Calculated properties

formula & space group & case & method & remark & defect formation energy [eV] \\
\hline
Ti2Pt9Zn & P4/mmm & neutral Ti vacancy, 24-atom cell, from the pure elements & DFT-r2SCAN & - & 4.6 \\
Zr2TiS4Se2 & Cm & neutral Se-on-S antisite (site 3 of 4), 36-atom cell, from the pure elements & DFT (LDA) & doubtful: it includes the strain energy of another functional's geometry & 0.5 \\
Mg2BiO4 & I41/amd & neutral Bi-on-Mg antisite, 28-atom cell, from the pure elements & DFT-HSE06 & doubtful: it includes the strain energy of another functional's geometry & 3.9 \\
InGa₅Al₂N₈ & C222 & neutral In self-interstitial, supercell size: 32 atoms, reference: pure elements & r²SCAN+SOC & doubtful: it includes the strain energy of another functional's geometry & 9.8 \\
Pd₆CuGa & P4/mmm & neutral Pd-site vacancy (site 1 of 2), supercell size: 32 atoms, reference: pure elements & DFT-r2SCAN & - & 1.1 \\
inverse Heusler Mn₂CoGe & F-43m & neutral Mn-on-Ge antisite, supercell size: 32 atoms, reference: pure elements & r²SCAN+rVV10 & doubtful: it includes the strain energy of another functional's geometry & 0.7 \\
CdZn₂STe₂ & I-4m2 & neutral Te-site vacancy, supercell size: 30 atoms, reference: pure elements & MACE-MPA-0 (machine-learned potential) & - & 1.9 \\
K₃CaHP₂O₈ & C2/m & neutral O-site vacancy (3-fold site), supercell size: 30 atoms, reference: pure elements & DFT-PBEsol & - & 4.9 \\
Cd₃Zn₄Se₇ & R3 & neutral Zn-site vacancy (site 2 of 2), supercell size: 42 atoms, reference: pure elements & DFT-r2SCAN & doubtful & 3.7 \\
Y₆RhIn₂ & P-62m & neutral Xe at an interstitial site, supercell size: 27 atoms, reference: pure elements & DFT-PBEsol & - & 3.9 \\
Nb₂V₅Mo₅ & C2/m & neutral vanadium-on-Nb antisite, supercell size: 36 atoms, reference: pure elements & DFT-HSE06 & doubtful: it includes the strain energy of another functional's geometry & 0.0 \\
InAl₄P₄Sb & R3m & neutral P-on-In antisite, supercell size: 40 atoms, reference: pure elements & DFT-HSE06 & doubtful: it includes the strain energy of another functional's geometry & 2.4 \\
SnGe₆S₃Te₄ & Cm & neutral Ge-site vacancy (3-fold site), supercell size: 28 atoms, reference: pure elements & WC & doubtful: it includes the strain energy of another functional's geometry & 0.5 \\
BaMnIrAs₂ & I-4m2 & neutral Mn-on-Ir antisite, supercell size: 25 atoms, reference: pure elements & mBEEF & not the ground state; doubtful: it includes the strain energy of another functional's geometry & -0.3 \\
La₃RhAg₂In₃ & P31m & neutral Ag-site vacancy, supercell size: 27 atoms, reference: pure elements & SOGGA & doubtful: it includes the strain energy of another functional's geometry & 1.1 \\
Hg2TeBr3 & P21/c & neutral Li interstitial, 24-atom cell, from the pure elements & PBEsol+D3(BJ) & doubtful: it includes the strain energy of another functional's geometry & -1.4 \\
MgCd2HgS4 & Pm & neutral H interstitial, 32-atom cell, from the pure elements & MACE-MPA-0 (machine-learned potential) & - & 0.5 \\
ZnIn2SSe3 & P1 & neutral Se-on-S antisite, 35-atom cell, from the pure elements & optB88-vdW & doubtful: it includes the strain energy of another functional's geometry & 0.3 \\
Nb₆Mn₃O₁₁ & P-3m1 & neutral O-site vacancy (next to 2 Mn and 2 Nb), supercell size: 40 atoms, reference: pure elements & DFT-HSE06 & not the ground state; doubtful: it includes the strain energy of another functional's geometry & 5.6 \\
La₂PtAu₃Al₄ & P-4m2 & neutral La-site vacancy, supercell size: 30 atoms, reference: pure elements & DFT-r2SCAN & - & 4.2 \\
W3ReS2Se6 & Pm & neutral Se vacancy (site 5 of 6), 24-atom cell, from the pure elements & rVV10 & - & 1.9 \\
MgScPt₄Si₂ & Amm2 & neutral Si-site vacancy (9-fold site), supercell size: 24 atoms, reference: pure elements & PET-MAD-S 1.6 (machine-learned potential) & - & 2.1 \\
MgVRuCo & F-43m & neutral Co vacancy, 32-atom cell, from the pure elements & r²SCAN+rVV10 & - & 2.2 \\
MoPt9Cu2 & P4/mmm & neutral Pt vacancy (site 1 of 4), 48-atom cell, from the pure elements & DFT-r2SCAN & - & 1.3 \\
BaNb2O6 & C2/m & neutral Ba interstitial, 27-atom cell, from the pure elements & r²SCAN+D3(BJ) & doubtful: it includes the strain energy of another functional's geometry & 0.2 \\
CsAg3Br6 & P1 & neutral Ag vacancy (6-fold site), 30-atom cell, from the pure elements & MACE-MPA-0+D3(BJ) (machine-learned potential) & - & 1.2 \\
PdNiIn₂Bi & P3m1 & neutral In-on-Pd antisite, supercell size: 30 atoms, reference: pure elements & DFT-r2SCAN & - & 1.9 \\
Ir₂ZnAl & P4/mmm & neutral Al-on-Zn antisite, supercell size: 32 atoms, reference: pure elements & r²SCAN+D3(BJ)-ATM & doubtful: it includes the strain energy of another functional's geometry & -1.8 \\
PuRh3 & Pm-3m & neutral Pu vacancy, 32-atom cell, Pu-rich & DFT-r2SCAN & doubtful: it includes the strain energy of another functional's geometry & -13.8 \\
BaP₂O₄H₄ & Ccce & neutral Ba-site vacancy, supercell size: 44 atoms, reference: pure elements & r²SCAN+rVV10 & - & 12.0 \\
YNi₅B₂ & Immm & neutral Y-site vacancy, supercell size: 32 atoms, reference: pure elements & DFT-PBEsol & - & 4.8 \\
Ca5Mg & P4/mmm & neutral Ca vacancy (site 3 of 3), 24-atom cell, Ca-rich & DFT (LDA) & - & 1.2 \\